With DFT (PBEsol), we obtain for cubic InNiSb (No. 216) a mean atomic volume of 19.7 Å³/atom. With DFT-LDA, we obtain for Sn5SSe2Te2 (R3m) a mean atomic volume of 26.9 Å³/atom.